W2Ru5Ni in Amm2, -2% biaxial strain in the (001) plane by PET-MAD-S 1.6 (machine-learned potential) -> total energy per atom referenced to zero strain 17.66 meV atom⁻¹, mean in-plane stress (negative in compression) -10.97 GPa
NbNi3 in Pmmn, +1.5% shear strain between [010] and [100] by MACE-MPA-0 (machine-learned potential) -> total energy per atom referenced to zero strain 0.697 meV atom⁻¹, τ 1.194 GPa
Cu2CdSiTe4 in Ama2, +2.25% shear strain between [100] and [010] by PET-OMat-S (machine-learned potential) -> total energy per atom referenced to zero strain 0.640 meV atom⁻¹, τ 0.312 GPa
CaAuGa in Pnma, +3.6% shear strain between [001] and [100] by MACE-MPA-0 (machine-learned potential) -> total energy per atom referenced to zero strain 1.689 meV atom⁻¹, τ 0.690 GPa
InAl5Sb6 in Pm, +1% biaxial strain in the (001) plane by PET-OMAD-S (machine-learned potential) -> total energy per atom referenced to zero strain 2.103 meV atom⁻¹, mean in-plane stress (negative in compression) 1.083 GPa
BaPtCdGa2 in I-4m2, -2.25% uniaxial strain along [110], other dimensions held by MACE-MPA-0 (machine-learned potential) -> total energy per atom referenced to zero strain 3.220 meV atom⁻¹, uniaxial stress σ (positive in tension) -2.019 GPa
Mg2NiGaO6 in R3, +0.5% biaxial strain in the (0001) plane by MACE-MPA-0 (machine-learned potential) -> total energy per atom referenced to zero strain 0.396 meV atom⁻¹, mean in-plane stress (negative in compression) 1.262 GPa
NbCoCu4 in F-43m, -1.5% biaxial strain in the (001) plane by BEEF-vdW -> total energy per atom referenced to zero strain 5.583 meV atom⁻¹, mean in-plane stress (negative in compression) -4.579 GPa